compound, space group, functional, remark, result, observed
Cs2Na2HgP2, R-3m, GGA-PBEsol, doubtful, average ε_∞ 5.683; directionally averaged long-wavelength refractive index 2.384, -
CaMgSe2, C2/m, r²SCAN, -, average ε_∞ 4.411; directionally averaged long-wavelength refractive index 2.100, -
CsKNa4Rb2Te4, I4mm, HLE16, -, average ε_∞ 3.263; directionally averaged long-wavelength refractive index 1.806; birefringence Δn (n_e − n_o) -0.021, -
Li2O3Si, Cc, r2SCAN+D3(BJ)-ATM, -, average ε_∞ 2.576; directionally averaged long-wavelength refractive index 1.605, Li2O3Si (amorphous): refractive index = 1.559 (at 589 nm)
AsGa2Mg4N8P, Pm, LDA, -, average ε_∞ 4.805; directionally averaged long-wavelength refractive index 2.192, -
CaPb4Se4S, I4/m, r²SCAN, -, average ε_∞ 12.61; directionally averaged long-wavelength refractive index 3.550, -
F6H3K2Na, C2/m, r2SCAN+D4, -, average ε_∞ 1.697; directionally averaged long-wavelength refractive index 1.303, -
O4ScTa, Cmc2_1, GGA-PBEsol, -, average ε_∞ 4.973; directionally averaged long-wavelength refractive index 2.230, -
GaInO8V2, C2/m, r²SCAN, -, average ε_∞ 4.009; directionally averaged long-wavelength refractive index 2.002, -
ClHIK, Pm, GGA-PBEsol, -, average ε_∞ 2.589; directionally averaged long-wavelength refractive index 1.609, -
CdI4Li2, Cmmm, GGA-PBEsol, -, average ε_∞ 4.828; directionally averaged long-wavelength refractive index 2.197, -
Sr2As2O2Te3, C2/m, GGA-PBEsol, doubtful, average ε_∞ 19.25; directionally averaged long-wavelength refractive index 4.387, -